Computed values

Within GGA-PBEsol, ScAl3O6 (space group Cm) (+3.6% biaxial strain in the (100) plane) is found to have a direction-averaged hole mass m_h (harmonic mean) of 4.453 m_0, a strain energy of 22.93 meV per atom and an average in-plane stress (σ_xx + σ_yy)/2 (tensile > 0) of 9.752 GPa.